{"compound": "MoOBr3 on C-precovered Mo(110) (8.9 C/nm²)", "system": "1.12 nm² cell", "method": "optB88-vdW//rev-vdW-DF2", "remark": "the same calculation in rev-vdW-DF2 missed its lab check on clean surfaces; the surface itself rearranges; an adsorbed state may be short-lived; the layer has a lower arrangement that the search missed; may include a further rebuilding of the surface", "ΔE_ads (negative for stable adsorption) [eV]": -5.76, "E_ads − E_ads(clean surface), positive if weaker [eV]": 0.05}
{"compound": "SiH(NMe2)3 adsorbed on Ru(0001), with a quarter layer of O in hcp hollows (2×2)", "system": "coverage 0.99 per nm², intact", "method": "r2SCAN+rVV10", "remark": "not checked against measurements; at best metastable, as a reacted form is lower in r2SCAN+rVV10", "binding energy to the surface (negative if bound) [eV]": -1.88}
{"compound": "SiHCl3 adsorbate on non-crystalline SiO2 with an areal density of 4.1 Si-CH3 groups per nm²", "system": "coverage 0.69 per nm², intact", "method": "rev-vdW-DF2//r2SCAN+rVV10", "remark": "not checked against measurements; one small patch, and a learned potential made the glass", "binding energy to the surface (negative if bound) [eV]": -0.42}
{"compound": "HfCl4 adsorbed on bare rutile TiO2(110)", "system": "coverage 0.87 per nm², intact", "method": "rev-vdW-DF2//r2SCAN+rVV10", "remark": "not checked against measurements; depends on the slab's thickness; at best metastable, as a reacted form is lower in r2SCAN+rVV10", "binding energy to the surface (negative if bound) [eV]": -1.80}
{"compound": "GeH4 adsorbed on Si(100)-(2×1), with one H on each dimer atom", "system": "coverage 0.85 per nm², intact", "method": "rev-vdW-DF2//r2SCAN+rVV10", "remark": "not checked against measurements", "binding energy to the surface (negative if bound) [eV]": -0.19}
{"compound": "EtSH adsorbed on bare Ge(100), with buckled dimers (p(2×2))", "system": "coverage 0.78 per nm², intact", "method": "ωB97M-V//r2SCAN+rVV10", "remark": "the same calculation in r2SCAN+rVV10 missed its lab check", "binding energy to the surface (negative if bound) [eV]": -1.19}
{"compound": "Mo(CO)6 on fluorinated monoclinic HfO2(001) with F_br at 7.6 nm⁻²", "system": "coverage 0.95 per nm², intact", "method": "RPBE-D3//r2SCAN+rVV10", "remark": "not checked against measurements; one of several forms of this termination; the surface is metastable, as it has a lower form", "binding energy to the surface (negative if bound) [eV]": -0.55}
{"compound": "CF4 adsorbed on Si0.5Ge0.5(100)-(2×1), with one Cl on each dimer atom", "system": "coverage 0.82 per nm², intact", "method": "r2SCAN+rVV10", "remark": "not checked against measurements; one random arrangement of the alloy", "binding energy to the surface (negative if bound) [eV]": -0.16}
{"compound": "MeOH adsorbed on amorphous InGaZnO4 with 6.9 OH per nm²", "system": "coverage 0.86 per nm², intact", "method": "RPBE-D3//r2SCAN+rVV10", "remark": "not checked against measurements; one small patch, and a learned potential made the glass; the surface is metastable, as it has a lower form; at best metastable, as a reacted form is lower in r2SCAN+rVV10", "binding energy to the surface (negative if bound) [eV]": -0.73}
{"compound": "O2 adsorbed on Si-terminated t-MoSi2(112)", "method": "r2SCAN+rVV10//rev-vdW-DF2", "remark": "the same calculation in rev-vdW-DF2 missed its lab check; the surface itself rearranges; some starts fell apart, so it may be short-lived", "ΔE_ads (negative for stable adsorption) [eV]": -2.31, "energy of formation from H2O(g) and H2(g) [eV]": 2.66}
{"compound": "AlI3* on Al-terminated Al3Ti(110)", "method": "RPBE//rev-vdW-DF2", "remark": "the same calculation in rev-vdW-DF2 missed its lab check; some starts fell apart, so it may be short-lived", "ΔE_ads (negative for stable adsorption) [eV]": -1.36, "formation energy w.r.t. Al(s) + HI(g) + H2(g) [eV]": -4.04}
{"compound": "H2O on fluorinated bixbyite Y2O3(111) (3.1 bridging F/nm²)", "system": "coverage 0.52 per nm², intact", "method": "ωB97M-V//r2SCAN+rVV10", "remark": "not checked against measurements", "binding energy to the surface (negative if bound) [eV]": -1.07}